formula & case & theory & remark & result \\
\hline
amorphous SiO$_2$ surface with an OH density of 4.1 nm⁻² & reaction O-[C10H23Si]* + MoO2Cl2 → O-MoOCl2(O[C10H23Si])* at a full inhibitor layer of (dimethylamino)dimethyl(octyl)silane (bound by SiMe2(nOct)(NMe2) + H* → SiC10H23* + C2H7N; 2.8 per nm²), less one molecule per cell,, in-plane cell area 1.45 nm², pressure of the gas 10 Pa & transition-state theory on optB88-vdW//r²SCAN+rVV10 & not checked against measurements; one patch of a glass that a learned potential made; the product can fall back, so it assumes a further step that takes 1 s; the reference layer relaxed to a lower form; the slab has a lower form; with estimated vibrations & base-10 logarithm of the per-site net rate in s⁻¹ at 250 °C, assuming no competing reactions -10.9; base-10 logarithm of the per-site net rate in s⁻¹ at 400 °C, assuming no competing reactions -11.0; base-10 logarithm of the per-site net rate in s⁻¹ at 550 °C, assuming no competing reactions -11.7 \\
clean W(110) surface & reaction Mo(cht)(CO)3 → C10H7MoO3* + H* (by C-H scission; Mo(cht)(CO)3 = tricarbonyl(cycloheptatriene)molybdenum) at a full inhibitor layer of 3-hexyne (bound by hexyne → C6H9* + ½ H2; 3.4 per nm²), in-plane cell area 1.48 nm², pressure of the gas 10 Pa & transition-state theory on optB88-vdW//r²SCAN+rVV10 & not checked against measurements; assumes that the H is carried off; from a constrained structure, not a true saddle; the top may be a constrained point on the way into the layer; with estimated vibrations & base-10 logarithm of the per-site net rate in s⁻¹ at 150 °C, assuming no competing reactions -31.4; base-10 logarithm of the per-site net rate in s⁻¹ at 250 °C, assuming no competing reactions -26.3; base-10 logarithm of the per-site net rate in s⁻¹ at 350 °C, assuming no competing reactions -22.8 \\
clean TiN(100) surface & reaction Ru(tmm)(CO)3 → Ru(tmm)(CO)2* + CO* (Ru(tmm)(CO)3 = tricarbonyl(trimethylenemethane)ruthenium) at a full inhibitor layer of CF3C2H4SH (bound by CF3C2H4SH → C3H4SF3* + ½ H2; 5.6 per nm²), less one molecule per cell,, 1.78 nm² supercell & r²SCAN+rVV10 & not checked against measurements; a structure isn't fully relaxed; from a constrained structure, not a true saddle; its electronic state is in doubt & E$_{TS}$ − E$_{IS}$, with the adsorbed state as initial state (IS) 3.00 eV \\
clean Cu(100) surface & reaction [C4H9S]* + HfCl4 → Cl* + [C4H9S]HfCl3 at a full inhibitor layer of butanethiol (bound by BuSH → C4H9S* + ½ H2; 5.9 per nm²), less one molecule per cell,, in-plane cell area 1.01 nm², pressure of the gas 10 Pa & transition-state theory on rev-vdW-DF2//r²SCAN+rVV10 & not checked against measurements; from a constrained structure, not a true saddle; the reference layer relaxed to a lower form; the top may be a constrained point on the way into the layer; with estimated vibrations & Arrhenius activation energy referenced to the adsorbed state at 250 °C 0.93 eV; log10 of the rate constant from the adsorbed state in s⁻¹ at 250 °C 4.4; log10 of the backward rate constant (s⁻¹) at 250 °C 7.8; log10 of the reactive uptake coefficient at 250 °C -9.5 \\
amorphous MoO3 with 4.1 OH per nm² (a model of molybdenum's native oxide), carrying the product of O-H* + MoCl5 → O-MoCl4* + HCl (with that O pulled off the surface) & reaction MoOCl4* + H2 → MoHOCl3* + HCl, in-plane cell area 1.46 nm², pressure of the gas 10 Pa & transition-state theory on optB88-vdW//r²SCAN+rVV10 & not checked against measurements; an approximate top, which may be no true saddle; one patch of a glass that a learned potential made; the precursor's own reaction is doubtful; with estimated vibrations & log10 of the reactive uptake coefficient at 250 °C -15.3 \\
bare Ru(10-10) & reaction RuO4 → RuO3* + O*, 0.92 nm² cell & rev-vdW-DF2//r²SCAN+rVV10 & r2SCAN+rVV10 missed its lab check on barriers; a higher saddle may lie on the way; its electronic state is in doubt; other bonds change too; r2SCAN+rVV10's magnetism here may be an artefact & transition-state energy relative to the separated reactants -6.59 eV \\
clean Ir(111) surface & reaction [C4H9S]* + HfCl4 → Cl* + [C4H9S]HfCl3 at a full inhibitor layer of butanethiol (bound by BuSH → C4H9S* + ½ H2; 5.7 per nm²), in-plane cell area 1.59 nm², pressure of the gas 10 Pa & transition-state theory on optB88-vdW//r²SCAN+rVV10 & not checked against measurements; from a constrained structure, not a true saddle; the top may be a constrained point on the way into the layer; with estimated vibrations & Arrhenius activation energy referenced to the adsorbed state at 250 °C 2.98 eV; log10 of the rate constant from the adsorbed state in s⁻¹ at 250 °C -16.1; log10 of the backward rate constant (s⁻¹) at 250 °C -3.9; log10 of the reactive uptake coefficient at 250 °C -29.9 \\
hydroxylated monoclinic HfO2(-111), with 2.3 terminal OH and 2.3 bridging OH per nm² & reaction Ru(dmbd)(CO)3 → RuC9H10O3* (in which the surface's O-H bond parts; Ru(dmbd)(CO)3 = tricarbonyl(2,3-dimethylbutadiene)ruthenium), 1.31 nm² cell & ωB97M-V//r²SCAN+rVV10 & r2SCAN+rVV10 missed its lab check on barriers & E$_{TS}$ − E$_{IS}$, with the adsorbed state as initial state (IS) 0.96 eV; transition-state energy relative to the separated reactants -0.15 eV \\
Si$_{0.5}$Ge$_{0.5}$(100)-2×1 surface with one hydrogen atom bonded to each end of every dimer & reaction MoO2Cl2 → MoO2Cl* + Cl* (opening one of the surface's Si-Ge bonds), 1.22 nm² supercell & optB88-vdW//r²SCAN+rVV10 & r2SCAN+rVV10 missed its lab check on barriers; one random arrangement of the alloy & E$_{TS}$ − E$_{IS}$, with the adsorbed state as initial state (IS) 1.43 eV; transition-state energy relative to the separated reactants 0.90 eV \\
β-Si$_3$N$_4$(0001) surface terminated with 6.0 Si-H and 6.0 NH groups per nm² & reaction Si-H* + HfCp(NMe2)3 → Si-NMe2* + HfH(C5H5)(NMe2)2 (HfCp(NMe2)3 = (cyclopentadienyl)tris(dimethylamido)hafnium), 1.50 nm² supercell & r²SCAN+rVV10 & not checked against measurements & ΔE$_{rxn}$ (separated reactants → adsorbed products) -0.64 eV; overall reaction energy, separated reactants to separated products 0.19 eV; product desorption energy 0.83 eV \\
amorphous Al2O3 with 7.2 OH per nm², carrying the product of O-H* + Mo(PhEt)2 → O-Mo(PhEt)(PhEt·H)* & reaction Mo(PhEt)(PhEt·H)* + H2 → MoH(PhEt)* + PhEt·H2, 2.22 nm² cell & optB88-vdW//r²SCAN+rVV10 & not checked against measurements; a lower path may exist; a spin crossing wasn't calculated; a structure isn't fully relaxed; an unconfirmed saddle; its electronic state is in doubt; one patch of a glass that a learned potential made; the saddle may be that of another motion; the slab has a lower form & E$_{TS}$ − E$_{IS}$, with the adsorbed state as initial state (IS) 1.29 eV; transition-state energy relative to the separated reactants 1.21 eV \\
clean Pt(111) surface & reaction Ru(cymene)(chd) → Ru(chd)* + cymene* (Ru(cymene)(chd) = (1,3-cyclohexadiene)(p-cymene)ruthenium), 1.07 nm² supercell & rev-vdW-DF2//r²SCAN+rVV10 & not checked against measurements; its electronic state is in doubt & ΔE$_{rxn}$ (separated reactants → adsorbed products) -2.89 eV \\
hydroxylated wurtzite ZnO(0001), with 5.6 bridging OH per nm² & reaction [C4H9S]* + MoO2Cl2 → Cl* + [C4H9S]MoO2Cl at a full inhibitor layer of butanethiol (bound by BuSH + OH* → C4H9S* + H2O; 5.5 per nm²), less one molecule per cell,, 1.44 nm² cell, gas at 10 Pa & transition-state theory on rev-vdW-DF2//r²SCAN+rVV10 & not checked against measurements; from a constrained structure, not a true saddle; in the adsorbed product the ligand only bridges to the surface; other bonds change too; the polar slab has an unscreened field; the separated products may be too high; the top may be a constrained point on the way into the layer; with estimated vibrations & base-10 logarithm of the per-site net rate in s⁻¹ at 250 °C, assuming no competing reactions -7.4; base-10 logarithm of the per-site net rate in s⁻¹ at 400 °C, assuming no competing reactions -6.1; base-10 logarithm of the per-site net rate in s⁻¹ at 550 °C, assuming no competing reactions -5.2 \\
native cobalt oxide, modelled as wurtzite CoO(0001) with 5.7 bridging OH/nm² & reaction O-H* + SiMe2(NMe2)2 → O-SiMe2(NMe2)* + HNMe2 (SiMe2(NMe2)2 = bis(dimethylamino)dimethylsilane), 1.40 nm² supercell & rev-vdW-DF2//r²SCAN+rVV10 & not checked against measurements; this method nearly closes the oxide's gap & ΔE$_{rxn}$ (separated reactants → adsorbed products) -1.40 eV; overall reaction energy, separated reactants to separated products -1.04 eV; product desorption energy 0.36 eV \\